Calculated properties

C4H4AlI3N2 [P-1], on the lattice of C4H4GaI3N2; rVV10 (remark: doubtful); m<sub>h</sub>* (harmonic average over directions) 1.611 m0
HP1-silicon disulfide, under +3.6% shear between [010] and [100]; r2SCAN+rVV10; m<sub>h</sub>* (harmonic average over directions) 1.614 m0